Simulation summary

otherwise clean Ge(001)-2×1, reaction SnH2* → Sn* + H2(g) (elimination from an adsorbed fragment; the group's H leaves with one of its own H atoms) bridging the two atoms of one dimer (Ge and Ge), 2.56 nm² cell
functional: transition-state theory on RPBE//r²SCAN+rVV10
remark: not checked against measurements; the surface rearranged as it relaxed
log10 of the rate coefficient in s⁻¹ for crossing the barrier from the path's starting point at 300 °C: 6.6
log10 of the rate coefficient in s⁻¹ for crossing the barrier from the path's starting point at 400 °C: 7.5
log10 of the rate coefficient in s⁻¹ for crossing the barrier from the path's starting point at 500 °C: 8.2

α-cristobalite SiO2(101) surface with 4.9 single silanol groups/nm², reaction O-B(OEt)2* + H2O → O-B(OH)(OEt)* + EtOH (co-reactant's ligand exchange; following O-H* + B(OEt)3 → O-B(OEt)2* + EtOH; the grafted B is bonded to one O of the surface), 1.63 nm² surface cell
functional: transition-state theory on HSE06-D3(BJ)//r²SCAN+rVV10 with a CCSD(T) cluster correction
remark: r2SCAN+rVV10 missed its lab check on barriers; the products lie above the transition state
lg(k/s⁻¹) for passage over the barrier from the adsorbed state at 300 °C: 5.0
lg(k/s⁻¹) for passage over the barrier from the adsorbed state at 400 °C: 6.0

Si0.5Ge0.5(100) with Si–OH and Ge–H on every dimer, alternating between the two sides of the row, etch step (*Ge)2(*GeH)Si(OH) + HF(g) + H2O(g) → (*Ge)(*GeH)SiF(OH) + *GeH + H2O(g) (HF breaking the Si-Ge back bond, with H2O as the proton's relay), at the silicon atom that originally has one 1.66 Å Si-O bond and 2.39, 2.39 and 2.46 Å Si-Ge bonds, losing the 2.39 Å bond, 1.22 nm² per cell
functional: transition-state theory on HSE06-D3(BJ)//r²SCAN+rVV10
remark: r2SCAN+rVV10 missed its lab check on barriers; a lower path may exist; one random arrangement of the alloy
log10 of the rate constant in s⁻¹ for passage from the adsorbed state through the TS at 25 °C: -16.6
log10 of the rate constant in s⁻¹ for passage from the adsorbed state through the TS at 250 °C: -4.2
log10 of the rate constant in s⁻¹ for passage from the adsorbed state through the TS at 600 °C: 2.4

β-Si3N4(0001) with 6.0 NH2 and 6.0 NH per nm², reaction N-SiCl3* + NH2 → N-SiCl2(NH2)* + Cl (ligand's substitution by a radical; following N-H* + SiCl4 → N-SiCl3* + HCl; the grafted Si is bonded to one NH of the surface), 1.50 nm² cell
functional: transition-state theory on HSE06-D3(BJ)//r²SCAN+rVV10
remark: not checked against measurements; its electronic state is in doubt
log10 of the rate coefficient in s⁻¹ for crossing the barrier from the path's starting point at 300 °C: 7.7
log10 of the rate coefficient in s⁻¹ for crossing the barrier from the path's starting point at 400 °C: 8.2

hydroxylated α-Al2O3(0001), with 15.3 bridging OH per nm², reaction O-H* + O-SiH(NMe2)2* → (O)2SiH(NMe2)* + HNMe2 (later ligand exchange; following O-H* + SiH(NMe2)3 → O-SiH(NMe2)2* + HNMe2; the grafted Si is bonded to one O of the surface), 1.37 nm² cell
functional: transition-state theory on rev-vdW-DF2//r²SCAN+rVV10
remark: r2SCAN+rVV10 missed its lab check on barriers; a higher saddle may lie on the way; a lower path may exist
log10(k/s⁻¹) at 100 °C: 3.4
log10(k/s⁻¹) at 200 °C: 5.3
log10(k/s⁻¹) at 300 °C: 6.5
log10(k/s⁻¹) at 400 °C: 7.3

bare (001) face of beta-phase Mo2N, etch step *NH + HCl(g) → Cl (on 2 Mo) + *NH-H (HCl splitting its H-Cl bond; once the site has reacted with 1 HCl), surface unit cell of 1.44 nm²
functional: transition-state theory on rev-vdW-DF2//r²SCAN+rVV10
remark: not checked against measurements; a barrierless path may exist; a higher saddle may lie on the way; a lower path may exist; its electronic state is in doubt; r2SCAN+rVV10's magnetism here may be an artefact; the saddle covers only a later part of the step; the surface is metastable, as it has a lower form
log10 of the barrier-crossing rate constant in s⁻¹ from the initial state, 25 °C: -11.3
log10 of the barrier-crossing rate constant in s⁻¹ from the initial state, 250 °C: -0.9
log10 of the barrier-crossing rate constant in s⁻¹ from the initial state, 600 °C: 4.6

Si(111):H (one H per top-layer Si), reaction Si-H* + Zr(NMe2)4 → Si-Zr(NMe2)3* + HNMe2 (ligand exchange on a hydrogen-ended surface), 1.15 nm² surface cell
functional: transition-state theory on r²SCAN+rVV10
remark: not checked against measurements; a lower path may exist
lg(k/s⁻¹) for passage over the barrier from the adsorbed state at 100 °C: 5.9
lg(k/s⁻¹) for passage over the barrier from the adsorbed state at 200 °C: 7.4
lg(k/s⁻¹) for passage over the barrier from the adsorbed state at 300 °C: 8.4
lg(k/s⁻¹) for passage over the barrier from the adsorbed state at 400 °C: 9.1

RuAl(110) at a terrace F density of 4.0 per nm², etch step *RuF2 + *F → RuF3(g) (the Ru is an adatom, and takes F from the terrace), surface unit cell of 1.00 nm²
functional: transition-state theory on rev-vdW-DF2//r²SCAN+rVV10
remark: not checked against measurements; a higher saddle may lie on the way; its electronic state is in doubt; r2SCAN+rVV10's magnetism here may be an artefact; the products lie above the transition state
log10(k/s⁻¹) for barrier crossing at 25 °C: -4.2
log10(k/s⁻¹) for barrier crossing at 250 °C: 3.1
log10(k/s⁻¹) for barrier crossing at 600 °C: 7.1

pristine TiN(100) surface, reaction CoCp2 → Co(C5H5)* + C5H5* (dissociative adsorption), surface cell area 1.16 nm²
functional: transition-state theory on rev-vdW-DF2//r²SCAN+rVV10
remark: r2SCAN+rVV10 missed its lab check on barriers; its electronic state is in doubt
common logarithm of the rate constant in s⁻¹ for the adsorbed reactant to cross the barrier at 100 °C: 1.5
common logarithm of the rate constant in s⁻¹ for the adsorbed reactant to cross the barrier at 200 °C: 3.9
common logarithm of the rate constant in s⁻¹ for the adsorbed reactant to cross the barrier at 300 °C: 5.5
common logarithm of the rate constant in s⁻¹ for the adsorbed reactant to cross the barrier at 400 °C: 6.6

otherwise unpassivated Ge(001)-(2×1), reaction F* + H* → HF(g) (recombinative desorption) at neighbouring atoms of two dimers in one row (Ge-F and Sn-H), surface cell area 2.56 nm²
functional: transition-state theory on rev-vdW-DF2//r²SCAN+rVV10
remark: r2SCAN+rVV10 missed its lab check on barriers
log10(k/s⁻¹) at 300 °C: 3.4
log10(k/s⁻¹) at 400 °C: 4.8
log10(k/s⁻¹) at 500 °C: 5.8

hydroxylated monoclinic HfO2(001), with 7.6 bridging OH per nm², reaction O-AlMe2* + H2O → O-AlMe(OH)* + CH4 (co-reactant's ligand exchange; following O-H* + AlMe3 → O-AlMe2* + CH4; the grafted Al is bonded to two O and one OH of the surface), 1.06 nm² cell
functional: transition-state theory on rev-vdW-DF2//r²SCAN+rVV10
remark: r2SCAN+rVV10 missed its lab check on barriers; the barrier may be largely the molecule's release from another site
lg(k/s⁻¹) for passage over the barrier from the adsorbed state at 400 °C: 5.8